Relaxed structures from a DFT study of the aqueous oxidation of the Si-Si bond of Si(SiH3)F2-SiH3 (a cluster model of silicon) by H2O2; 1 further explicit water

They can include metastable forms and fragments. Learned potentials proposed many of the starting structures.

The reactants' complex (2 F, 10 H, 3 O and 3 Si atoms, singlet), relaxed in B3LYP-D4 in a continuum of water:
18
pbc="F F F"
F -1.051 0.585 2.399
Si -1.546 0.461 0.851
F -3.098 0.977 0.98
Si -0.417 2.043 -0.476
Si -1.653 -1.803 0.21
O 2.024 0.031 1.64
O 1.038 -0.455 0.717
O 2.4 -0.715 -1.545
H -0.011 1.399 -1.75
H -1.296 3.203 -0.777
H 0.792 2.524 0.242
H -3.041 -2.143 -0.201
H -1.257 -2.669 1.348
H -0.744 -2.034 -0.939
H 1.959 1 1.548
H 2.395 -1.626 -1.881
H 1.95 -0.197 -2.232
H 1.556 -0.581 -0.133

The products' complex (2 F, 10 H, 3 O and 3 Si atoms, singlet), relaxed in B3LYP-D4 in a continuum of water:
18
pbc="F F F"
F 2.228 1.799 1.375
Si 1.145 0.795 0.697
F 1.859 0.483 -0.718
Si -0.875 1.94 0.505
Si 0.655 -2.057 1.93
O 1.191 -0.518 1.634
O -0.625 -0.875 -0.679
O -0.634 0.113 -3.258
H -0.753 3.261 1.175
H -1.945 1.16 1.171
H -1.198 2.154 -0.925
H 1.232 -2.455 3.235
H 1.133 -2.975 0.873
H -0.822 -2.078 2.012
H -1.542 -1.088 -0.455
H -0.537 1.077 -3.194
H 0.141 -0.175 -3.765
H -0.653 -0.56 -1.613

An intermediate (2 F, 10 H, 3 O and 3 Si atoms, singlet), relaxed in B3LYP-D4 in a continuum of water:
18
pbc="F F F"
F 1.258 1.161 -0.976
Si 0.458 0.241 0.285
F -0.415 -0.915 1.216
Si -1.135 1.915 0.717
Si 2.512 -0.101 1.375
O 0.047 -0.958 -1.056
O 0.387 -0.705 -2.431
O -2.164 -1.932 -1.236
H -1.403 2.01 2.177
H -0.727 3.258 0.227
H -2.417 1.549 0.05
H 3.384 -0.958 0.523
H 2.364 -0.762 2.699
H 3.214 1.196 1.574
H -0.997 -1.415 -1.099
H 0.836 0.169 -2.354
H -2.84 -1.231 -1.206
H -2.361 -2.521 -0.486

An intermediate (2 F, 10 H, 3 O and 3 Si atoms, singlet), relaxed in B3LYP-D4 in a continuum of water:
18
pbc="F F F"
F -0.692 0.024 2.916
Si -0.552 -0.326 1.216
F -0.719 -1.949 1.542
Si -2.452 1.047 0.852
Si 1.686 0.415 1.201
O -0.679 -0.637 -0.572
O 0.389 -1.529 -1.067
O 1.445 -0.31 -2.889
H -3.581 0.55 1.692
H -2.144 2.429 1.319
H -2.956 1.159 -0.544
H 2.574 -0.529 1.94
H 1.79 1.729 1.898
H 2.271 0.6 -0.156
H 0.941 -0.886 -2.074
H -0.097 -2.32 -1.37
H 2.004 0.38 -2.48
H 0.773 0.153 -3.425
